- MgCdPd3Si in R3m, No. 160: WC near-Fermi-level density of states (DOS, window half-width ≈ 0.4 eV) 0.282 states/eV per atom
- ZrCuSn in P-6m2, No. 187: PET-OMat-S (machine-learned potential) cell volume per atom 19.1 Å3/atom